{"compound": "CdZnTe2", "space_group": "R3m", "system": "neutral Te vacancy (site 4 of 8), 48-atom cell, from the pure elements", "method": "r2SCAN", "remark": "doubtful: it includes the strain energy of another functional's geometry", "E_f [eV]": 2.37}
{"compound": "Mg3Ga", "space_group": "P-6m2", "system": "neutral H interstitial, 48-atom cell, Mg-rich", "method": "PBEsol+D3(BJ)", "remark": "doubtful: it includes the strain energy of another functional's geometry", "E_f [eV]": -0.03}
{"compound": "In5GaP2As4", "space_group": "P3m1, #156", "system": "neutral As on the P site (AsP) (next to 3 Ga and 1 In), 48-atom cell, from the pure elements", "method": "r2SCAN+D3(BJ)-ATM", "remark": "doubtful: it includes the strain energy of another functional's geometry", "E_f [eV]": -0.19}
{"compound": "AgPd2AuO4", "space_group": "P2/m, #10", "system": "neutral Ag on the Pd site (AgPd) (6-fold site), 24-atom cell, from the pure elements", "method": "BLYP", "remark": "doubtful: it includes the strain energy of another functional's geometry", "E_f [eV]": 1.88}
{"compound": "MnFe2Ni", "space_group": "I4/mmm", "system": "neutral Fe-on-Ni antisite, 36-atom cell, from the pure elements", "method": "PBEsol", "remark": "doubtful", "E_f [eV]": 0.19}
{"compound": "Zr2AuC", "space_group": "P6_3/mmc, #194", "system": "neutral Zr vacancy (VZr), 32-atom cell, from the pure elements", "method": "MACE-MPA-0 (machine-learned potential)", "E_f [eV]": 3.93}
{"compound": "Ba3Zn4Ge2", "space_group": "C2/m, #12", "system": "neutral Ge vacancy (VGe), 27-atom cell, from the pure elements", "method": "r2SCAN+SOC", "remark": "doubtful: it includes the strain energy of another functional's geometry", "E_f [eV]": 1.94}
{"compound": "K2NaBi", "space_group": "P6_3/mmc, #194", "system": "neutral Bi vacancy (VBi), 32-atom cell, from the pure elements", "method": "WC", "remark": "doubtful: it includes the strain energy of another functional's geometry", "E_f [eV]": 2.55}
{"compound": "DyAl3C3", "space_group": "P6_3/mmc, #194", "system": "neutral C vacancy (VC) (5-fold site), 42-atom cell, from the pure elements", "method": "PBEsol", "E_f [eV]": 1.92}
{"compound": "Ti4C2PSe", "space_group": "P-6m2", "system": "neutral P-on-Se antisite, 32-atom cell, from the pure elements", "method": "r2SCAN+SOC", "remark": "doubtful: it includes the strain energy of another functional's geometry", "E_f [eV]": 0.41}
{"compound": "BaRhO6I", "space_group": "P312, #149", "system": "neutral interstitial H atom (H_i), 27-atom cell, from the pure elements", "method": "LDA", "E_f [eV]": -1.06}
{"compound": "SrMg7Al5", "space_group": "Cm", "system": "neutral Mg-on-Al antisite (12-fold site), 26-atom cell, from the pure elements", "method": "HSE06", "remark": "doubtful: it includes the strain energy of another functional's geometry", "E_f [eV]": 0.02}
{"compound": "MgAs2O6", "space_group": "P-31m", "system": "neutral O vacancy, 27-atom cell, from the pure elements", "method": "MACE-MPA-0 (machine-learned potential)", "E_f [eV]": 4.24}
{"compound": "ordered Ga0.875Al0.125P", "space_group": "Cm, #8", "system": "neutral P vacancy (VP) (site 4 of 8), 32-atom cell, from the pure elements", "method": "MACE-MPA-0+D3(BJ) (machine-learned potential)", "E_f [eV]": 2.22}
{"compound": "Ga2AlP3", "space_group": "Pm, #6", "system": "neutral Al vacancy (VAl) (site 2 of 2), 24-atom cell, from the pure elements", "method": "mBEEF", "remark": "doubtful: it includes the strain energy of another functional's geometry", "E_f [eV]": 5.42}
{"compound": "ordered LaPd2In0.5Al1.5", "space_group": "C222, #21", "system": "neutral In on the La site (InLa), 30-atom cell, from the pure elements", "method": "r2SCAN", "E_f [eV]": 2.45}
{"compound": "SrMg5Bi4", "space_group": "P-3m1, #164", "system": "neutral Bi vacancy (VBi) (4-fold site), 40-atom cell, from the pure elements", "method": "PET-OMAD-S (machine-learned potential)", "E_f [eV]": 2.39}
{"compound": "HfTa2Pt2S10", "space_group": "P-1, #2", "system": "neutral Pt interstitial (Pt_i), 30-atom cell, from the pure elements", "method": "HSE06+D3(BJ)", "remark": "doubtful: it includes the strain energy of another functional's geometry", "E_f [eV]": 0.53}
{"compound": "Pt2Zn3Sn2", "space_group": "P6_3/mmc, #194", "system": "neutral Pt on the Zn site (PtZn) (9-fold site), 42-atom cell, from the pure elements", "method": "WC", "remark": "doubtful: it includes the strain energy of another functional's geometry", "E_f [eV]": 0.39}
{"compound": "Al6As5Sb", "space_group": "C222, #21", "system": "neutral As vacancy (VAs) (site 2 of 3), 24-atom cell, from the pure elements", "method": "r2SCAN", "E_f [eV]": 4.27}
{"compound": "InGa4NAs4", "space_group": "Cm, #8", "system": "neutral In on the Ga site (InGa) (site 1 of 4), 30-atom cell, from the pure elements", "method": "HSE06", "remark": "doubtful: it includes the strain energy of another functional's geometry", "E_f [eV]": 0.57}
{"compound": "ordered Hf0.375Zr0.375Ti0.25N", "space_group": "Cm, #8", "system": "neutral N interstitial (N_i), 48-atom cell, from the pure elements", "method": "OFR2", "remark": "doubtful: it includes the strain energy of another functional's geometry", "E_f [eV]": 2.47}
{"compound": "Fe2B2O5", "space_group": "P-1, #2", "system": "neutral Fe on the B site (FeB) (site 1 of 2), 36-atom cell, from the pure elements", "method": "PBEsol", "E_f [eV]": 4.75}
{"compound": "Sr2MgIr4Ge3", "space_group": "P-4m2, #115", "system": "neutral interstitial C atom (C_i), 30-atom cell, from the pure elements", "method": "PBEsol", "E_f [eV]": 1.63}